Simulation summary

A surface Si atom (bonded to 3 Si, and to N of the adsorbate; 1.4 Å below the adsorbate-free surface's top heavy atom) beside reacted ZrCp(NMe2)3 (split into C9H17FN2Zr (with F from the slab, on F) and C2H6N (on Si)) on Si(100)-(2×1):F with F–Si–Si–F dimers (at a coverage of 0.85/nm²) was studied in r2SCAN ΔSCF on r2SCAN+rVV10 geometries (remark: its lab check passed, but had no case like this; other products may be lower), where its initial-state part of the Si 2p3/2 shift (relative to the substrate's own line) equals 0.13 eV.